Task: estimate the transition-state theory on r²SCAN+rVV10 result for the reaction O-H* + MoO2Cl2 → O-MoO2Cl* + HCl at a full inhibitor layer of butyl(dimethylamino)dimethylsilane (bound by SiMe2(nBu)(NMe2) + H* → SiC6H15* + C2H7N; 2.1 per nm²), less one molecule per cell, on amorphous SiO2 with 4.1 OH per nm² (1.45 nm² cell, gas at 10 Pa) (remark: not checked against measurements; one patch of a glass that a learned potential made; the slab has a lower form; with estimated vibrations).
Answer: log10(net TOF / s⁻¹) at 250 °C, without competing reactions -0.9, log10(net TOF / s⁻¹) at 400 °C, without competing reactions -0.9 and log10(net TOF / s⁻¹) at 550 °C, without competing reactions -0.9